Crystal, Symmetry, Case, Functional, Remark, Result
Re, P63/mmc, migration of the C interstitial, PBEsol on rescaled r2SCAN geometries, the same calculation in r2SCAN missed its lab check on diffusivities, migration barrier for diffusion within the (001) plane (without zero-point energy) 2.60 eV; migration barrier for diffusion within the (001) plane (with zero-point energy from r2SCAN) 2.56 eV
"clean (010)-oriented NiSi surface (Pnma convention, b shorter than a and c)", -, "N atom (bonded to H, C and Si, and to Si of the surface) of intact adsorbed SiH2(NHtBu)2, adsorbate coverage of 0.44 per nm²", r2SCAN ΔSCF on r2SCAN+rVV10 geometries, "its lab check passed, but had no case like this; the thin slab distorts; the surface is metastable, as it has a lower form", "core-level N 1s binding energy (from the Fermi level, calibrated to one measured line) 399.43 eV"
Mg_i in amorphous Ru50Ti50, -, "geometry-optimized from the largest cavities, site average", r2SCAN, a learned potential made the glass, Bader charge of Mg (at the easiest hop's saddle) 1.50 e; Bader volume of Mg (at the easiest hop's saddle) 5.7 Å³; magnetic moment of Mg (at the easiest hop's saddle) 0 μB; distance from Mg to its nearest atom (at the easiest hop's saddle) 2.57 Å
amorphous indium gallium zinc oxide with an atomic ratio of In:Ga:Zn = 1:1:2, -, "O atom (neighbours Zn at 1.96 Å (which has 4 O), Zn at 2.04 Å (4 O), In at 2.15 Å (6 O), In at 2.15 Å (5 O)), quenched, defect-free, sample ID 6, 1 eV broadening applied, energy calibrant: measured ZnO peak", r2SCAN with half a core hole, such values missed their lab check; a learned potential made the glass, peak energy of the O K-edge absorption (5th of 5 peaks) 545.2 eV